amorphous SiO2 with 4.1 OH per nm², reaction Mo(cht)(CO)3 → Mo(cht)(CO)2* + CO (Mo(cht)(CO)3 = tricarbonyl(cycloheptatriene)molybdenum) at a full inhibitor layer of trimethoxy(propyl)silane (bound by Si(nPr)(OMe)3 + H* → SiC5H13O2* + CH4O; 2.8 per nm²), less one molecule per cell,, 1.45 nm² cell, gas at 10 Pa
functional: transition-state theory on rev-vdW-DF2//r2SCAN+rVV10
remark: not checked against measurements; from a constrained structure, not a true saddle; one patch of a glass that a learned potential made; the slab has a lower form; with estimated vibrations
Ea(from adsorbed state, 250 °C) in the Arrhenius rate law: 1.55 eV
base-10 logarithm of the unimolecular rate constant from the adsorbed state in s⁻¹ at 250 °C: -2.1
lg(k_rev/s⁻¹), T = 250 °C: 10.3
log10 of the reaction probability per surface collision at 250 °C: -12.8